H-terminated Si(100)-(2×1), one H per surface dimer atom, reaction Mo(PhEt)2 → Mo(PhEt)* + PhEt (with further changes of bonds; Mo(PhEt)2 = bis(ethylbenzene)molybdenum), slab cell with a surface area of 1.18 nm² by r2SCAN+rVV10 (remark: not checked against measurements; a structure isn't fully relaxed; other bonds change too) → ΔEr for non-interacting reactants going to non-interacting products -0.41 eV
wurtzite GaN [P63mc], interstitial Be, in the lowest form on its migration path by HSE06 (remark: a rival form or path lies close; not checked against measurements) → relaxation volume (charge state +2, electron reservoir at the VBM) 7.1 Å^3, Ω_rel for q = +2 with EF at the conduction-band minimum 19.3 Å^3
the gas-phase dissociative electron attachment e⁻ + PFBr → PF + Br⁻ by B2GP-PLYP-D3(BJ)//ωB97X-D3(BJ) (remark: not checked against measurements) → thermochemical threshold at 0 K -0.45 eV
ordered Hf0.5Zr0.5O2 [Pc, #7], La_Hf center, polar orthorhombic phase, Hf and Zr in alternate (001) planes, charge 0, spin 1/2, about C1 symmetry, nucleus: Hf with 7 O at 2.09 to 2.20 Å, 2.13 Å from the atom with the most spin by PBEsol on HSE06 geometries (remark: a lower, rearranged state exists; the defect's images may have set the spin's place) → N↑ − N↓ in the atom's Voronoi cell -0.006 electrons
gaseous MoCl(NCMe), name: (acetonitrile)chloromolybdenum by CCSD(T)//ωB97X-D3(BJ) (remark: not checked against measurements) → anion vertical detachment energy 1.68 eV
non-crystalline Al2O3 with 7.2 surface OH groups per square nanometer, reaction O-H* + Ru(tmm)(CO)3 → O-Ru(CO)3(tmm·H)* (Ru(tmm)(CO)3 = tricarbonyl(trimethylenemethane)ruthenium) at a full inhibitor layer of acetylacetone (enol) (bound by Hacac + OH* → C5H7O2* + H2O; 3.6 per nm²), at a gas pressure of 10 Pa, in a 1.11 nm² simulation cell by transition-state theory on r2SCAN+rVV10 (remark: not checked against measurements; a higher saddle may lie on the way; a surface atom is drawn up, over an unknown barrier; an unconfirmed saddle; one patch of a glass that a learned potential made; the slab has a lower form; with estimated vibrations) → log10 of the frequency factor for reaction of the adsorbed molecule in s⁻¹ at 250 °C 12.0, log10 of the rate constant from the adsorbed state in s⁻¹ at 250 °C -12.2
Al-terminated Al3Ta(110) slab with N substituted at one Al site 1.1 Å below the surface, nitrogen relaxes away from the ideal site by rev-vdW-DF2 (remark: this method missed its lab check on pure metals; metastable, as a structure with a displaced host atom lies lower) → E_subst for N replacing Al, with μ(N) = E(NH3, gas) − (3/2)E(H2, gas) and μ(Al) = E(solid Al) per atom 2.11 eV, segregation energy E_seg with respect to the same type of site at a depth of 4.0 Å (negative if this site is favoured) 0.42 eV
alpha-GeSe, N_i center by r2SCAN+rVV10 with HSE06 band edges (remark: a lower state may be missing; a further charge may be stable) → max. stable charge state q 1 e
gas-phase reaction Bi(NEt2)3 + NH3 → Bi(NH2)(NEt2)2 + HNEt2 by transition-state theory on r2SCAN-D4//PBE0-D3(BJ) (remark: not checked against measurements; the barrier from the reactants' complex may be much higher) → log10 of the rate per molecule in s⁻¹ at a co-reactant partial pressure of 100 Pa and 200 °C -2.8, log10 of the rate per molecule in s⁻¹ at a co-reactant partial pressure of 100 Pa and 300 °C -2.0, log10 of the rate per molecule in s⁻¹ at a co-reactant partial pressure of 100 Pa and 400 °C -1.3
OSG network (SiCOH) of composition Si30C10O55H30 with a third as many CH3 groups as silicon atoms, reaction Si-O + HF → Si-F + H-O of one molecule with one Si-O bond, scission of a representative 1.62 Å bond, with 4 O around the attacked silicon and 2 Si subtending 132° at the leaving oxygen by r2SCAN+rVV10 (remark: not checked against measurements; the glass is a bond-switching model) → energy of the pre-reaction complex relative to the gas-phase molecule and the bare glass -0.47 eV
amorphous Si3N4 with surface densities of 4.3 NH2 and 4.3 NH per nm², bis(tert-butylimido)bis(dimethylamido)molybdenum adsorbed on a full inhibitor layer of acetylacetone (enol) (bound by Hacac + NH2* → C5H7O2* + NH3; 3.4 per nm²), slab cell with a surface area of 1.16 nm² by optB88-vdW//r2SCAN+rVV10 (remark: not checked against measurements; crowded by its periodic images; one patch of a glass that a learned potential made; the slab has a lower form) → molecular adsorption energy, E(surface + molecule) − E(surface) − E(molecule) -1.19 eV
single Ga adatom on free-standing pristine graphene, adsorption site, 72-atom periodic sheet by r2SCAN+rVV10 → work function on the side with the atom 3.25 eV